Calculated properties

| crystal | method | remark | result |
|---|---|---|---|
| amorphous Ta$_{0.6}$Hf$_{0.4}$O$_{2.3}$ | r2SCAN with HSE06's shift | a learned potential made the glass | calculated Tauc gap 4.65 eV; refractive index at 633 nm 2.117 |
| amorphous Si$_{0.57}$Mg$_{0.26}$B$_{0.17}$O$_{1.65}$ | r2SCAN+rVV10 | a learned potential made the glass | density 2.433 g/cm³; Young's modulus 69.9 GPa; mean coordination of the cations 4.03; mean bond length 1.717 Å; formation energy -2.88 eV/atom |
| amorphous Zr$_{0.58}$Ta$_{0.3}$Nb$_{0.12}$O$_{2.21}$ | r2SCAN+rVV10 | a learned potential made the glass | density 6.207 g/cm³; Young's modulus 116 GPa; mean coordination of the cations 6.23; mean bond length 2.072 Å; formation energy -3.35 eV/atom |
| amorphous silicon scandium aluminum titanium oxynitride (Si$_{0.36}$Sc$_{0.28}$Al$_{0.26}$Ti$_{0.1}$O$_{1.153}$N$_{0.384}$) | HSE06 hybrid DFT | a learned potential made the glass | calculated gap with tail states 3.65 eV |
| amorphous Ge$_{0.44}$Se$_{0.31}$As$_{0.25}$ | r2SCAN meta-GGA | a learned potential made the glass | static dielectric constant 20.9 |
| amorphous Te$_{0.56}$Ge$_{0.24}$Sb$_{0.2}$ | r2SCAN with HSE06's shift | a learned potential made the glass; this method failed a lab check: Tauc gap, between like materials | calculated Tauc gap 0.498 eV |
| amorphous Hf$_{0.61}$Nb$_{0.34}$Si$_{0.05}$O$_{2.17}$ | r2SCAN with HSE06's shift | a learned potential made the glass | calculated Tauc gap 4.48 eV; refractive index at 633 nm 2.067 |
| amorphous Ca$_{0.4}$Al$_{0.37}$Si$_{0.23}$O$_{1.42}$ | r2SCAN+rVV10 | a learned potential made the glass | density 2.915 g/cm³; Young's modulus 86.5 GPa; mean coordination of the cations 4.97; mean bond length 2.068 Å; formation energy -3.24 eV/atom |
| amorphous Si62Al32Sr6 oxynitride with 53% N | r2SCAN meta-GGA | a learned potential made the glass | static dielectric constant 8.79 |
| amorphous Te$_{0.3}$Sb$_{0.28}$Se$_{0.22}$Si$_{0.2}$ | r2SCAN+rVV10 | a learned potential made the glass | density 4.755 g/cm³; Young's modulus 18.9 GPa; mean coordination 2.73; mean bond length 2.611 Å; formation energy -0.0879 eV/atom |
| amorphous S$_{0.82}$Se$_{0.11}$Ge$_{0.07}$ | r2SCAN meta-GGA | a learned potential made the glass | static dielectric constant 5.01 |
| amorphous Te$_{0.261}$As$_{0.24}$Sb$_{0.23}$S$_{0.154}$Ge$_{0.115}$ | a learned potential | - | density 5.085 g/cm³; number density 33.06 atoms/nm³; mean coordination 2.891 |
| amorphous Si$_{0.54}$B$_{0.35}$Li$_{0.11}$O$_{1.66}$ | r2SCAN with HSE06's shift | a learned potential made the glass | calculated Tauc gap 7.85 eV; refractive index at 633 nm 1.479 |
| amorphous Si52C38H10 at 2.221 g/cm³ | r2SCAN+rVV10 | a learned potential made the glass | Young's modulus 139 GPa; mean bond length 1.985 Å; formation energy 0.235 eV/atom; pressure -5.7 GPa |
| amorphous SiTiO$_x$ (Si:Ti = 81:19) | r2SCAN meta-GGA | a learned potential made the glass | static dielectric constant 5.09 |
| amorphous Si$_{0.56}$Ca$_{0.32}$Al$_{0.12}$O$_{1.62}$ | r2SCAN with HSE06's shift | a learned potential made the glass | calculated Tauc gap 6.53 eV; refractive index at 633 nm 1.588 |
| amorphous Fe68Co19Sc13 | r2SCAN meta-GGA | a learned potential made the glass | density 6.983 g/cm³; mean coordination 12.5; mean bond length 2.649 Å; formation energy 0.0385 eV/atom |
| amorphous As$_{0.47}$Te$_{0.44}$Ge$_{0.09}$ | r2SCAN with HSE06's shift | a learned potential made the glass | refractive index at 1550 nm 4.105 |
| amorphous Si$_{0.93}$O$_{0.07}$ (2.470 g/cm3) | r2SCAN+rVV10 | a learned potential made the glass | Young's modulus 120 GPa; mean bond length 2.284 Å; formation energy -0.0238 eV/atom; pressure 3.8 GPa |
| amorphous Ti$_{0.71}$Ge$_{0.18}$Nb$_{0.11}$O$_{2.05}$ | r2SCAN with HSE06's shift | a learned potential made the glass | calculated Tauc gap 4.17 eV; refractive index at 633 nm 2.233 |
| amorphous Si$_{0.79}$Mg$_{0.13}$Al$_{0.08}$O$_{1.83}$ | r2SCAN with HSE06's shift | a learned potential made the glass | calculated Tauc gap 6.85 eV; refractive index at 633 nm 1.517 |
| amorphous La$_{0.78}$Hf$_{0.11}$Mg$_{0.11}$O$_{1.5}$ | r2SCAN+rVV10 | a learned potential made the glass | density 6.335 g/cm³; Young's modulus 83.6 GPa; mean coordination of the cations 6.18; mean bond length 2.390 Å; formation energy -3.60 eV/atom |
| amorphous In49W19Sn18Zn14 oxide | r2SCAN with HSE06's shift | a learned potential made the glass | calculated Tauc gap 3.35 eV; refractive index at 633 nm 2.090 |
| amorphous Hf$_{0.69}$Ta$_{0.31}$O$_{2.16}$ | r2SCAN with HSE06's shift | a learned potential made the glass | calculated Tauc gap 5.01 eV; refractive index at 633 nm 2.122 |
| amorphous Ti$_{0.58}$Nb$_{0.36}$Y$_{0.06}$O$_{2.15}$ | r2SCAN meta-GGA | a learned potential made the glass | static dielectric constant 28.6 |
| amorphous Al$_{0.38}$Hf$_{0.36}$La$_{0.26}$O$_{1.68}$ | r2SCAN+rVV10 | a learned potential made the glass | density 6.449 g/cm³; Young's modulus 117 GPa; mean coordination of the cations 5.84; mean bond length 2.152 Å; formation energy -3.57 eV/atom |
| amorphous hafnium zirconium yttrium silicon oxynitride (Hf$_{0.54}$Zr$_{0.2}$Y$_{0.15}$Si$_{0.11}$O$_{1.065}$N$_{0.573}$) | r2SCAN+rVV10 | a learned potential made the glass | density 7.592 g/cm³; Young's modulus 150 GPa; mean coordination of the cations 5.85; mean bond length 2.134 Å; formation energy -2.92 eV/atom |
| amorphous Te$_{0.58}$Ga$_{0.28}$Ge$_{0.14}$ | r2SCAN meta-GGA | a learned potential made the glass | static dielectric constant 16.7 |
| amorphous In$_{0.61}$Ge$_{0.25}$Zr$_{0.14}$O$_{1.7}$ | r2SCAN meta-GGA | a learned potential made the glass | static dielectric constant 15.1 |
| amorphous Se$_{0.57}$Ge$_{0.31}$Sb$_{0.12}$ | r2SCAN with HSE06's shift | a learned potential made the glass; this method failed a lab check: Tauc gap, between like materials | calculated Tauc gap 1.19 eV |
| amorphous Al57Hf43 oxynitride with 23% N | r2SCAN with HSE06's shift | a learned potential made the glass | calculated Tauc gap 4.12 eV; refractive index at 633 nm 2.013 |
| amorphous Te$_{0.486}$Se$_{0.324}$As$_{0.19}$ | r2SCAN+D3 | a learned potential made the glass | formation energy 0.0686 eV/atom |